First-principles data

According to DFT (r2SCAN), a Zn atom (bonded to 4 O; 3.40 Å from the defect) at an O vacancy holding one H (charge +1; as H on metal; the missing O was bonded to 1 In and 2 Zn; nearest metals Zn at 2.0 Å, In at 2.1 Å, Zn at 2.3 Å, Ga at 2.8 Å and Ga at 3.0 Å) in a-InGaZnO₄ (remark: such values missed their lab check; a learned potential made the glass) has a ⁶⁷Zn quadrupolar coupling constant C_Q of -16.5 MHz and a quadrupolar asymmetry parameter ηQ of 0.50. According to DFT (r2SCAN), a Zn atom (bonded to 4 O; to 5 O without the defect; 2.62 Å from the defect) at an O vacancy holding two H (charge +2; as one H on metal and a hydroxyl; the missing O was bonded to 3 In and 1 Zn; nearest metals In at 2.0 Å, In at 2.5 Å, In at 2.6 Å, Zn at 2.6 Å and In at 3.6 Å) in amorphous mixed oxide of indium, gallium and zinc in the atomic proportions 5:1:3 (remark: such values missed their lab check; a learned potential made the glass) has a ⁶⁷Zn quadrupolar coupling constant C_Q of 46.0 MHz and a quadrupolar asymmetry parameter ηQ of 0.51. At the HSE06 on r²SCAN geometries level, a Zn atom (bonded to 4 O; 3.78 Å from the defect) at an O vacancy holding one H (charge +1; as H on metal; the missing O was bonded to 3 In and 1 Ga; nearest metals Ga at 1.8 Å, In at 2.4 Å, In at 2.5 Å, In at 2.5 Å and Ga at 3.6 Å) in amorphous mixed oxide of indium, gallium and zinc in the atomic proportions 2:1:2 (remark: such values missed their lab check; a learned potential made the glass) shows a ⁶⁷Zn quadrupolar coupling constant C_Q of 9.0 MHz. At the LAK on r²SCAN geometries level, a Zn atom (bonded to 4 O; 3.27 Å from the defect) at an O vacancy (charge 0; the missing O was bonded to 1 In, 1 Ga and 1 Zn; nearest metals Ga at 1.4 Å, In at 1.8 Å, Zn at 2.4 Å, Zn at 3.2 Å and Zn at 3.3 Å) in amorphous In-Ga-Zn oxide (In:Ga:Zn = 1:1:2) (remark: such values missed their lab check; a learned potential made the glass) shows a ⁶⁷Zn quadrupolar coupling constant C_Q of -18.0 MHz. According to DFT (r2SCAN), a Zn atom (neighbours O at 1.96, 1.98, 2.02 and 2.03 Å; nearest metal Zn at 2.67 Å; 3.21 Å from the defect) at interstitial H (charge +1; as a hydroxyl; nearest metals Zn at 2.5 Å, Zn at 2.5 Å, Zn at 2.6 Å, Zn at 2.6 Å and Zn at 2.6 Å) in amorphous oxide of In and Zn in the atomic ratio 1:3 (remark: such values missed their lab check; a learned potential made the glass; includes a lasting rearrangement of the glass) has a ⁶⁷Zn quadrupolar coupling constant C_Q of -10.0 MHz and a quadrupolar asymmetry parameter ηQ of 0.65. According to DFT (r2SCAN), a Zn atom (bonded to 4 O; to 5 O without the defect; 3.91 Å from the defect) at interstitial H (charge -1; as a hydroxyl; nearest metals Zn at 2.4 Å, Zn at 2.4 Å, In at 2.6 Å, Zn at 2.7 Å and Zn at 2.7 Å) in amorphous mixed oxide of indium, gallium and zinc in the atomic proportions 1:3:6 (remark: such values missed their lab check; a learned potential made the glass; metals trap two of the electrons, and in HSE06 such forms are almost never as stable as charge +1) has a ⁶⁷Zn quadrupolar coupling constant C_Q of 18.1 MHz and a quadrupolar asymmetry parameter ηQ of 0.73. According to LAK on r²SCAN geometries, a Zn atom (bonded to 4 O; 2.93 Å from the defect) at interstitial H (charge +1; as a hydroxyl; nearest metals Ga at 2.5 Å, Zn at 2.5 Å, Zn at 2.5 Å, Zn at 2.6 Å and Zn at 2.9 Å) in amorphous In-Ga-Zn oxide (In:Ga:Zn = 1:1:4) (remark: such values missed their lab check; a learned potential made the glass) has a ⁶⁷Zn quadrupolar coupling constant C_Q of -17.0 MHz.